Calculated properties

Crystal & Case & Theory & Remark & a_iso(¹¹⁵In) [MHz] & Principal value of A(¹¹⁵In) with the smallest magnitude [MHz] & Principal ¹¹⁵In hyperfine coupling constant of intermediate magnitude [MHz] & Largest-magnitude eigenvalue of the In-115 hyperfine matrix [MHz] \\
\hline
InGaZnO4 (amorphous, low density, 5.24 g/cm³) & In atom (neighbours O at 2.04, 2.09, 2.10, 2.11 and 2.26 Å; nearest metal Zn at 2.85 Å; 6.44 Å from the defect) at an O vacancy holding one H (charge 0; as H on metal; the missing O was bonded to 2 Ga and 2 Zn; nearest metals Ga at 1.7 Å, Zn at 2.5 Å, Ga at 2.9 Å, In at 3.3 Å and Zn at 3.5 Å) & HSE06 on r²SCAN geometries & not checked against measurements; a learned potential made the glass; this method's Ga and In couplings were 30 to 70% too small in two measured radicals; the isotropic part lacks core polarization; this form is never the stable one in HSE06 & 61.1 & 57.3 & 58.2 & 67.6 \\